Relaxed structures from a DFT study of the etch step (*O)2SiF2 + Cl2(g) → (*O)SiClF2 + *OCl (Cl2 breaking the Si-O back bond; once the site has reacted with 1 HF) on α-quartz SiO2(10-10) with 7.6 vicinal silanols per nm²

They can include metastable forms, forms that only their symmetry keeps from distorting, and reference structures, such as a clean host or a free molecule. Many lattices were held, and may come from another functional. Learned potentials proposed many of the starting structures, and made any amorphous part.

A slab (2 Cl, 2 F, 20 H, 69 O and 30 Si atoms), relaxed in r2SCAN+rVV10 with the first 50 atoms held:
123
Lattice="11.1211 0 0 0.9374 11.7659 0 0 0 25" pbc="T T F"
O 2.27 1.44 6
O 9.13 3.794 6
O 4.869 6.147 6
O 11.729 8.5 6
O 7.468 10.853 6
H 9.507 0.821 6.15
H 1.326 1.627 6.058
H 5.245 3.174 6.15
H 8.186 3.98 6.058
H 0.985 5.527 6.15
H 3.925 6.333 6.058
H 7.845 7.88 6.15
H 10.785 8.686 6.058
H 3.584 10.234 6.15
H 6.524 11.04 6.058
O 10.154 1.363 6.607
O 5.893 3.716 6.607
O 1.633 6.069 6.607
O 8.493 8.422 6.607
O 4.232 10.776 6.607
Si 2.844 0.477 7.166
Si 9.704 2.83 7.166
Si 5.443 5.183 7.166
Si 1.182 7.536 7.166
Si 8.042 9.889 7.166
O 4.239 1.069 7.729
O 11.099 3.422 7.729
O 6.838 5.776 7.729
O 2.577 8.129 7.729
O 9.437 10.482 7.729
O 1.736 0.404 8.335
O 8.596 2.757 8.335
O 4.335 5.111 8.335
O 11.195 7.464 8.335
O 6.935 9.817 8.335
O 6.589 1.14 8.897
O 2.328 3.493 8.897
O 9.188 5.846 8.897
O 4.928 8.199 8.897
O 11.788 10.553 8.897
Si 5.005 1.33 9.123
Si 0.744 3.684 9.123
Si 7.604 6.037 9.123
Si 3.343 8.39 9.123
Si 10.203 10.743 9.123
Si 8.002 1.723 9.425
Si 3.741 4.076 9.425
Si 10.601 6.429 9.425
Si 6.34 8.782 9.425
Si 2.079 11.135 9.425
O 9.011 0.485 9.648
O 4.744 2.834 9.656
O 0.481 5.186 9.654
O 7.346 7.543 9.654
O 3.083 9.897 9.661
O 4.439 0.264 10.185
O 0.219 2.622 10.231
O 7.05 4.981 10.204
O 2.782 7.348 10.223
O 9.652 9.697 10.219
O 0.999 0.143 10.843
O 7.807 2.502 10.82
O 3.55 4.869 10.815
O 10.394 7.215 10.815
O 6.093 9.555 10.818
Si 0.655 1.632 11.431
Si 7.51 3.988 11.385
Si 3.177 6.326 11.409
Si 10.025 8.673 11.406
Si 5.745 11.027 11.397
H 3.616 11.124 11.963
O 2.009 2.171 12.13
O 8.86 4.559 12.069
O 4.474 6.912 12.187
O 11.321 9.22 12.21
O 7.061 11.553 12.155
O 6.292 3.919 12.43
O 1.907 6.173 12.389
O 8.734 8.544 12.367
O 4.47 10.997 12.403
O 10.556 1.507 12.471
O 9.497 11.649 13.127
O 4.357 2.386 13.304
Si 7.006 0.172 13.441
O 11.125 4.637 13.412
O 6.823 7.026 13.396
Si 2.764 2.549 13.519
Si 9.54 4.893 13.499
Si 5.237 7.174 13.579
Si 9.942 0.585 13.66
Si 5.819 2.968 13.654
Si 1.459 5.294 13.681
Si 8.291 7.663 13.652
O 2.398 9.157 13.668
Si 0.819 9.542 13.664
O 6.834 1.726 13.81
O 2.51 4.094 13.902
O 9.327 6.45 13.86
O 11.897 11.125 13.961
O 4.949 8.681 14.118
H 2.26 0.7 14.717
O 8.926 3.953 14.678
O 4.736 6.122 14.727
Si 3.604 9.308 14.71
O 7.486 11.02 14.722
O 2.224 1.663 14.758
O 11.278 8.64 14.839
H 7.988 4.035 14.935
O 9.734 1.396 15.019
H 9.451 2.331 14.981
O 6.009 3.804 15.029
O 1.592 6.203 15.01
O 8.437 8.556 14.994
H 8.035 9.455 14.993
H 5.534 4.662 15.07
H 3.824 6.175 15.057
H 1.066 7.022 15.089
H 10.325 8.688 15.054
F 3.859 10.805 15.148
H 6.782 11.378 15.28
F 3.227 8.568 16.051
Cl 4.55 1.317 16.554
Cl 6.283 1.415 17.545

A slab (2 Cl, 2 F, 20 H, 69 O and 30 Si atoms), relaxed in r2SCAN+rVV10 with the first 50 atoms held:
123
Lattice="11.1211 0 0 0.9374 11.7659 0 0 0 25" pbc="T T F"
O 2.27 1.44 6
O 9.13 3.794 6
O 4.869 6.147 6
O 11.729 8.5 6
O 7.468 10.853 6
H 9.507 0.821 6.15
H 1.326 1.627 6.058
H 5.245 3.174 6.15
H 8.186 3.98 6.058
H 0.985 5.527 6.15
H 3.925 6.333 6.058
H 7.845 7.88 6.15
H 10.785 8.686 6.058
H 3.584 10.234 6.15
H 6.524 11.04 6.058
O 10.154 1.363 6.607
O 5.893 3.716 6.607
O 1.633 6.069 6.607
O 8.493 8.422 6.607
O 4.232 10.776 6.607
Si 2.844 0.477 7.166
Si 9.704 2.83 7.166
Si 5.443 5.183 7.166
Si 1.182 7.536 7.166
Si 8.042 9.889 7.166
O 4.239 1.069 7.729
O 11.099 3.422 7.729
O 6.838 5.776 7.729
O 2.577 8.129 7.729
O 9.437 10.482 7.729
O 1.736 0.404 8.335
O 8.596 2.757 8.335
O 4.335 5.111 8.335
O 11.195 7.464 8.335
O 6.935 9.817 8.335
O 6.589 1.14 8.897
O 2.328 3.493 8.897
O 9.188 5.846 8.897
O 4.928 8.199 8.897
O 11.788 10.553 8.897
Si 5.005 1.33 9.123
Si 0.744 3.684 9.123
Si 7.604 6.037 9.123
Si 3.343 8.39 9.123
Si 10.203 10.743 9.123
Si 8.002 1.723 9.425
Si 3.741 4.076 9.425
Si 10.601 6.429 9.425
Si 6.34 8.782 9.425
Si 2.079 11.135 9.425
O 9.006 0.483 9.649
O 0.486 5.19 9.644
O 7.35 7.546 9.649
O 4.74 2.833 9.666
O 3.082 9.894 9.663
O 4.415 0.264 10.188
O 0.233 2.638 10.238
O 7.02 4.989 10.208
O 2.759 7.35 10.208
O 9.691 9.695 10.239
O 0.989 0.166 10.825
O 7.787 2.506 10.811
O 3.564 4.896 10.817
O 10.413 7.196 10.821
O 6.085 9.543 10.816
Si 0.664 1.639 11.432
Si 7.46 3.978 11.388
Si 3.167 6.357 11.405
Si 10.084 8.66 11.409
Si 5.873 11.047 11.36
O 7.3 11.617 11.858
O 8.805 4.556 12.064
O 1.982 2.206 12.198
O 4.43 7.034 12.189
O 11.418 9.157 12.197
O 10.506 1.528 12.411
O 1.902 6.217 12.394
O 8.799 8.534 12.374
O 6.255 3.861 12.453
H 4.081 10.501 12.647
O 4.888 11.03 12.648
O 6.885 6.87 13.179
Si 7.02 0.106 13.307
O 11.121 4.56 13.271
O 9.539 11.609 13.271
O 4.321 2.433 13.522
Si 9.546 4.844 13.466
Si 5.305 6.882 13.534
Si 9.994 0.604 13.639
Si 2.713 2.587 13.602
Si 1.372 5.334 13.65
Si 8.296 7.579 13.585
O 6.825 1.635 13.725
Si 5.852 2.91 13.71
Si 0.842 9.567 13.66
O 2.465 9.18 13.776
O 11.965 11.157 13.837
O 2.498 4.184 13.907
O 9.367 6.404 13.852
H 3.933 5.137 14.195
O 4.803 5.564 14.34
H 6.307 10.816 14.363
O 7.275 10.865 14.406
O 5.167 8.09 14.624
O 8.994 3.888 14.658
O 2.187 1.671 14.816
O 11.219 8.735 14.835
H 7.918 9.382 14.845
H 8.05 3.894 14.931
O 8.31 8.48 14.93
O 10.015 1.445 15.007
H 1.248 1.623 15.04
H 9.637 2.353 14.989
O 1.287 6.196 14.994
H 0.826 7.053 15.033
H 10.259 8.78 15.004
O 6.261 3.596 15.132
Cl 3.036 9.996 15.166
H 5.804 4.44 15.29
Si 5.19 7.963 16.234
F 3.804 7.515 16.813
F 5.563 9.376 16.815
Cl 6.55 6.621 16.898

A slab (2 Cl, 2 F, 20 H, 69 O and 30 Si atoms), relaxed in r2SCAN+rVV10 with the first 50 atoms held:
123
Lattice="11.1211 0 0 0.9374 11.7659 0 0 0 25" pbc="T T F"
O 2.27 1.44 6
O 9.13 3.794 6
O 4.869 6.147 6
O 11.729 8.5 6
O 7.468 10.853 6
H 9.507 0.821 6.15
H 1.326 1.627 6.058
H 5.245 3.174 6.15
H 8.186 3.98 6.058
H 0.985 5.527 6.15
H 3.925 6.333 6.058
H 7.845 7.88 6.15
H 10.785 8.686 6.058
H 3.584 10.234 6.15
H 6.524 11.04 6.058
O 10.154 1.363 6.607
O 5.893 3.716 6.607
O 1.633 6.069 6.607
O 8.493 8.422 6.607
O 4.232 10.776 6.607
Si 2.844 0.477 7.166
Si 9.704 2.83 7.166
Si 5.443 5.183 7.166
Si 1.182 7.536 7.166
Si 8.042 9.889 7.166
O 4.239 1.069 7.729
O 11.099 3.422 7.729
O 6.838 5.776 7.729
O 2.577 8.129 7.729
O 9.437 10.482 7.729
O 1.736 0.404 8.335
O 8.596 2.757 8.335
O 4.335 5.111 8.335
O 11.195 7.464 8.335
O 6.935 9.817 8.335
O 6.589 1.14 8.897
O 2.328 3.493 8.897
O 9.188 5.846 8.897
O 4.928 8.199 8.897
O 11.788 10.553 8.897
Si 5.005 1.33 9.123
Si 0.744 3.684 9.123
Si 7.604 6.037 9.123
Si 3.343 8.39 9.123
Si 10.203 10.743 9.123
Si 8.002 1.723 9.425
Si 3.741 4.076 9.425
Si 10.601 6.429 9.425
Si 6.34 8.782 9.425
Si 2.079 11.135 9.425
O 9.006 0.482 9.647
O 0.486 5.19 9.644
O 4.742 2.833 9.665
O 7.349 7.546 9.651
O 3.082 9.894 9.665
O 4.391 0.261 10.173
O 0.231 2.639 10.241
O 7.028 4.986 10.206
O 2.767 7.351 10.217
O 9.699 9.695 10.241
O 0.97 0.162 10.826
O 7.8 2.504 10.813
O 3.572 4.893 10.818
O 10.427 7.204 10.821
O 6.076 9.542 10.816
Si 5.844 11.047 11.347
Si 0.685 1.645 11.432
Si 7.501 3.986 11.381
Si 3.192 6.355 11.408
Si 10.104 8.669 11.414
O 7.263 11.64 11.83
O 8.863 4.563 12.022
O 2.05 2.196 12.128
O 4.473 7.025 12.169
O 11.444 9.169 12.201
O 1.954 6.213 12.43
O 8.824 8.549 12.386
O 10.577 1.563 12.475
O 6.323 3.884 12.473
H 4.115 10.37 12.628
O 4.836 11.015 12.621
O 9.57 11.582 13.096
Si 7.06 0.095 13.244
O 6.921 6.875 13.193
O 11.165 4.547 13.25
O 4.379 2.421 13.438
Si 9.592 4.843 13.435
Si 2.769 2.562 13.542
Si 5.337 6.886 13.522
Si 9.963 0.607 13.631
Si 8.338 7.576 13.589
O 6.875 1.617 13.699
Si 5.903 2.892 13.69
Si 1.417 5.296 13.662
Si 0.859 9.584 13.665
O 9.421 6.406 13.817
O 2.506 9.255 13.767
O 2.541 4.14 13.911
O 11.944 11.168 13.886
H 3.985 5.133 14.203
O 4.848 5.573 14.346
H 6.395 10.808 14.392
O 7.362 10.839 14.359
O 9.012 3.906 14.626
O 5.156 8.108 14.592
H 1.998 0.75 14.66
O 2.151 1.698 14.751
O 11.285 8.708 14.837
H 8.073 3.932 14.907
H 7.995 9.366 14.863
O 9.724 1.365 15.011
H 9.506 2.319 14.987
O 1.321 6.147 15.013
H 0.873 7.011 15.034
O 8.362 8.455 14.951
H 10.328 8.738 15.026
O 6.265 3.565 15.13
Cl 3.077 10.059 15.157
H 5.813 4.415 15.27
Si 5.324 7.946 16.195
F 6.457 6.887 16.488
F 5.782 9.344 16.751
Cl 3.686 7.324 17.164

A slab (2 Cl, 2 F, 20 H, 69 O and 30 Si atoms), relaxed in r2SCAN+rVV10 with the first 50 atoms held:
123
Lattice="11.1211 0 0 0.9374 11.7659 0 0 0 25" pbc="T T F"
O 2.27 1.44 6
O 9.13 3.794 6
O 4.869 6.147 6
O 11.729 8.5 6
O 7.468 10.853 6
H 9.507 0.821 6.15
H 1.326 1.627 6.058
H 5.245 3.174 6.15
H 8.186 3.98 6.058
H 0.985 5.527 6.15
H 3.925 6.333 6.058
H 7.845 7.88 6.15
H 10.785 8.686 6.058
H 3.584 10.234 6.15
H 6.524 11.04 6.058
O 10.154 1.363 6.607
O 5.893 3.716 6.607
O 1.633 6.069 6.607
O 8.493 8.422 6.607
O 4.232 10.776 6.607
Si 2.844 0.477 7.166
Si 9.704 2.83 7.166
Si 5.443 5.183 7.166
Si 1.182 7.536 7.166
Si 8.042 9.889 7.166
O 4.239 1.069 7.729
O 11.099 3.422 7.729
O 6.838 5.776 7.729
O 2.577 8.129 7.729
O 9.437 10.482 7.729
O 1.736 0.404 8.335
O 8.596 2.757 8.335
O 4.335 5.111 8.335
O 11.195 7.464 8.335
O 6.935 9.817 8.335
O 6.589 1.14 8.897
O 2.328 3.493 8.897
O 9.188 5.846 8.897
O 4.928 8.199 8.897
O 11.788 10.553 8.897
Si 5.005 1.33 9.123
Si 0.744 3.684 9.123
Si 7.604 6.037 9.123
Si 3.343 8.39 9.123
Si 10.203 10.743 9.123
Si 8.002 1.723 9.425
Si 3.741 4.076 9.425
Si 10.601 6.429 9.425
Si 6.34 8.782 9.425
Si 2.079 11.135 9.425
O 9.006 0.483 9.647
O 0.486 5.19 9.644
O 4.741 2.833 9.666
O 7.349 7.545 9.651
O 3.082 9.893 9.663
O 4.394 0.26 10.173
O 0.233 2.637 10.244
O 7.027 4.987 10.209
O 2.766 7.351 10.214
O 9.695 9.693 10.236
O 0.981 0.161 10.827
O 7.797 2.505 10.813
O 3.57 4.896 10.819
O 10.422 7.201 10.821
O 6.08 9.544 10.816
Si 5.861 11.051 11.346
Si 0.695 1.642 11.433
Si 7.491 3.983 11.383
Si 3.187 6.359 11.407
Si 10.096 8.667 11.41
O 7.287 11.645 11.812
O 8.849 4.556 12.037
O 2.067 2.208 12.11
O 4.46 7.028 12.182
O 11.428 9.166 12.202
O 1.935 6.223 12.414
O 8.808 8.545 12.372
O 10.602 1.55 12.489
O 6.304 3.878 12.468
O 4.891 11.037 12.645
H 4.089 10.498 12.657
O 9.573 11.61 13.113
Si 7.061 0.103 13.239
O 6.915 6.858 13.179
O 11.155 4.556 13.266
Si 9.58 4.849 13.445
O 4.362 2.434 13.483
Si 2.753 2.587 13.528
Si 5.335 6.877 13.527
Si 8.323 7.578 13.578
Si 9.986 0.601 13.652
O 6.859 1.62 13.706
Si 5.895 2.897 13.697
Si 1.404 5.323 13.656
Si 0.848 9.559 13.673
O 9.408 6.411 13.822
O 2.485 9.21 13.755
O 2.534 4.168 13.902
O 11.916 11.133 13.923
H 3.97 5.125 14.172
O 4.827 5.567 14.343
H 6.373 10.796 14.313
O 7.341 10.844 14.339
O 2.066 1.629 14.629
O 9.006 3.916 14.644
O 5.198 8.089 14.614
O 11.265 8.667 14.831
H 7.971 9.376 14.835
H 8.061 3.932 14.912
O 8.337 8.465 14.934
O 9.764 1.387 15.024
H 9.502 2.329 14.976
O 1.324 6.162 15.015
H 0.873 7.027 15.048
H 10.311 8.717 15.026
O 6.268 3.577 15.132
Cl 3.065 10 15.155
H 5.818 4.43 15.267
H 1.944 1.929 15.532
Si 5.244 7.98 16.223
F 3.86 7.572 16.839
F 5.651 9.394 16.78
Cl 6.578 6.614 16.891

A slab (2 Cl, 2 F, 20 H, 69 O and 30 Si atoms), relaxed in r2SCAN+rVV10 with the first 50 atoms held:
123
Lattice="11.1211 0 0 0.9374 11.7659 0 0 0 25" pbc="T T F"
O 2.27 1.44 6
O 9.13 3.794 6
O 4.869 6.147 6
O 11.729 8.5 6
O 7.468 10.853 6
H 1.326 1.627 6.058
H 8.186 3.98 6.058
H 3.925 6.333 6.058
H 10.785 8.686 6.058
H 6.524 11.04 6.058
H 9.506 0.821 6.15
H 5.246 3.174 6.15
H 0.985 5.527 6.15
H 7.845 7.88 6.15
H 3.584 10.234 6.15
O 10.154 1.363 6.607
O 5.894 3.716 6.607
O 1.632 6.069 6.607
O 8.493 8.422 6.607
O 4.232 10.776 6.607
Si 2.844 0.477 7.166
Si 9.704 2.83 7.166
Si 5.443 5.183 7.166
Si 1.182 7.536 7.166
Si 8.042 9.89 7.166
O 4.239 1.069 7.729
O 11.099 3.422 7.729
O 6.838 5.776 7.729
O 2.577 8.129 7.729
O 9.437 10.482 7.729
O 1.736 0.404 8.334
O 8.596 2.757 8.334
O 4.335 5.11 8.334
O 11.196 7.464 8.334
O 6.935 9.817 8.334
O 6.589 1.14 8.897
O 2.328 3.493 8.897
O 9.188 5.846 8.897
O 4.928 8.199 8.897
O 11.788 10.552 8.897
Si 5.005 1.33 9.123
Si 0.744 3.684 9.123
Si 7.604 6.037 9.123
Si 3.343 8.39 9.123
Si 10.203 10.743 9.123
Si 8.002 1.723 9.425
Si 3.741 4.076 9.425
Si 10.601 6.429 9.425
Si 6.34 8.782 9.425
Si 2.079 11.135 9.425
O 9.006 0.482 9.648
O 0.486 5.191 9.644
O 4.741 2.833 9.665
O 7.349 7.546 9.651
O 3.082 9.894 9.665
O 4.39 0.261 10.174
O 0.229 2.639 10.241
O 7.031 4.987 10.21
O 2.77 7.354 10.222
O 9.694 9.694 10.238
O 0.967 0.161 10.826
O 7.8 2.505 10.813
O 3.577 4.896 10.817
O 10.425 7.204 10.82
O 6.074 9.541 10.815
Si 5.841 11.046 11.347
Si 0.683 1.643 11.431
Si 7.5 3.985 11.385
Si 3.192 6.355 11.412
Si 10.096 8.667 11.411
O 7.26 11.637 11.831
O 8.86 4.559 12.035
O 2.048 2.192 12.125
O 4.464 7.028 12.188
O 11.431 9.172 12.2
O 1.947 6.203 12.424
O 8.811 8.542 12.377
O 10.575 1.561 12.475
O 6.317 3.884 12.472
H 4.105 10.378 12.623
O 4.833 11.014 12.621
O 9.567 11.58 13.097
Si 7.057 0.097 13.244
O 6.914 6.866 13.2
O 11.16 4.552 13.272
O 4.376 2.414 13.438
Si 9.586 4.846 13.448
Si 2.765 2.555 13.54
Si 5.331 6.872 13.539
Si 9.959 0.607 13.632
Si 8.329 7.576 13.587
O 6.876 1.62 13.693
Si 5.899 2.89 13.688
Si 1.419 5.297 13.668
Si 0.85 9.583 13.663
O 9.413 6.409 13.825
O 2.496 9.25 13.755
O 2.538 4.133 13.909
O 11.939 11.167 13.889
H 3.971 5.11 14.187
O 4.828 5.557 14.347
H 6.389 10.818 14.395
O 7.356 10.848 14.364
O 9.006 3.912 14.642
O 5.173 8.087 14.621
H 1.996 0.741 14.655
O 2.146 1.689 14.747
O 11.278 8.704 14.834
H 7.988 9.376 14.85
H 8.062 3.927 14.91
O 8.357 8.466 14.942
O 9.716 1.368 15.008
H 9.5 2.323 14.986
O 1.353 6.152 15.018
H 0.899 7.012 15.049
H 10.322 8.735 15.025
O 6.26 3.557 15.13
Cl 3.067 10.044 15.152
H 5.804 4.404 15.278
Si 5.241 8.003 16.233
F 5.669 9.427 16.75
Cl 6.56 6.633 16.909
F 3.851 7.639 16.861
